PBEsol+D3(BJ)-ATM run on rutile F2Mg finished: static permittivity = 5.3; vs observed: static permittivity 5.5
HSE06@PBE run on SeSn3Te2 in P-3m1 (remark: doubtful: the step to a band edge, which was taken from another method's bands, may not hold here) finished: calculated band gap = 0.00 eV